Calculated properties

With HSE06+D3(BJ), we obtain for Sb2S2Te in C2/m, monoclinic a calculated energy gap of 1.3 eV.

Calculations on LaSc2Mg3 in P4/mmm with r²SCAN+SOC (remark: doubtful: it includes the strain energy of another functional's geometry) yield a formation energy per atom of -0.1 eV atom⁻¹.